First-principles data

crystal; symmetry; system; method; remark; result
palladium gallium antimonide (Pd2GaSb); Pmn2_1; (1 0 0) facet, film 3.7 angstroms in thickness; revPBE; doubtful: it includes the strain energy of another functional's geometry; surface energy 0.83 J/m²
molybdenum carbide (MoC); -; (11-20) slab, ≈7 Å thick, C → Ge substitution at the outermost C sites; DFT (LDA); -; work function 4.91 eV